Calculated properties

* triclinic Cu2Mn2Ga2Se5S (P1, #1): r²SCAN (remark: not the ground state; doubtful: it includes the strain energy of another functional's geometry) energy of mixing from CuMnGaS3 and CuMnGaSe3 in the Cm structure -0.943 meV/atom